DFT results

Pd$_{4}$IrMg$_{5}$ (110) in P4/mmm, tetragonal, 9.0 Å film
functional: DFT-HSE06
remark: doubtful
density of states within about 0.2 eV of the Fermi level: 0.324 states/eV per atom

Pd$_{6}$Ba$_{2}$GeAs (11-20) in R-3m, rhombohedral, 10.0 Å film
functional: DFT-r2SCAN
density of states within about 0.2 eV of the Fermi level: 0.293 states/eV per atom

Sc2HfRu3 in P4/mmm, (101) surface, 12.1 Å film
functional: WC
density of states within about 0.2 eV of the Fermi level: 0.722 states/eV per atom

Pt$_{3}$Nb (100) in Pmmn, orthorhombic, 6.8 Å film
functional: MS-B86bl
density of states within about 0.2 eV of the Fermi level: 0.485 states/eV per atom

WTi$_{5}$Ge$_{2}$Si$_{2}$ (100) in Cmmm, orthorhombic, 7.1 Å film
functional: HSEsol
density of states within about 0.2 eV of the Fermi level: 0.563 states/eV per atom

Ga$_{2}$InBaGe (100) in C2, monoclinic, 4.8 Å film
functional: mBEEF
remark: doubtful
density of states within about 0.2 eV of the Fermi level: 0.861 states/eV per atom

CuPtW (100) in P4/nmm, tetragonal, 6.9 Å film
functional: DFT-PBEsol
density of states within about 0.2 eV of the Fermi level: 0.664 states/eV per atom

Al$_{2}$AgSrSi (010) in Imm2, orthorhombic, 8.8 Å film
functional: DFT-HSE06
density of states within about 0.2 eV of the Fermi level: 0.263 states/eV per atom

Al$_{4}$CuMo in P4/mmm, tetragonal
functional: DFT (LDA)
density of states within about 0.2 eV of the Fermi level: 0.464 states/eV per atom

Nb$_{2}$Hf$_{2}$CN$_{2}$ in Imm2, orthorhombic
functional: r²SCAN+SOC
density of states within about 0.2 eV of the Fermi level: 0.354 states/eV per atom

Al$_{2}$Ni$_{2}$PtRu, (110)-oriented film, about 8 Å thick
functional: DFT-PBEsol
density of states within about 0.2 eV of the Fermi level: 0.764 states/eV per atom

HfYP$_{2}$ (11-20) in R-3m, rhombohedral, 5.7 Å film
functional: DFT (LDA)
density of states within about 0.2 eV of the Fermi level: 0.432 states/eV per atom